Simulation summary

Within r2SCAN meta-GGA, CuGeSiP₃ (Cm) is found to have a plasma frequency of 0.55 eV, a rms Fermi velocity of 2.42 ×10⁵ m/s, a resistivity times mean free path of 428 ×10⁻¹⁶ Ω m², a lowest plasma frequency of 0.30 eV, a highest plasma frequency of 0.82 eV and a resistivity times mean free path along best axis of 209 ×10⁻¹⁶ Ω m². Within r2SCAN+rVV10, Cs₂NbSeBr₅ (I4mm) is found to have an energy above hull of 0.0 meV/atom, a cohesive energy of 3.56 eV/atom and a density of 4.59 g/cm³.